Computed values

With r2SCAN ΔSCF on r2SCAN+rVV10 geometries, we obtain for a surface Mg atom (bonded to 3 O, and to F of the adsorbate; 0.6 Å above the adsorbate-free surface's top heavy atom) beside reacted F2 (split into 2 × F (on Mg)) on clean MgO(100) slab (adsorbed at a surface density of 0.71 × 10¹⁴ per cm²) (remark: its lab check passed, but had no case like this; other products may be lower) a Mg 2p3/2 BE shift from the substrate signal of 1.23 eV, an initial-state term of ΔEB(Mg 2p3/2) relative to the substrate line of 0.74 eV and a ΔBE_final(Mg 2p3/2) vs. substrate peak of 0.49 eV.